DFT results

Calculations on CsYSc4Zr2N8 (R-3m) with r2SCAN meta-GGA yield a share of the positive part of the expansion at 300 K that modes with a negative Grüneisen parameter cancel, by r2SCAN of 0.00 %.

Calculations on CsCuTeS7 (P21) with r2SCAN+rVV10 yield a share of the positive part of the expansion at 300 K that modes with a negative Grüneisen parameter cancel, by r2SCAN of 1 %.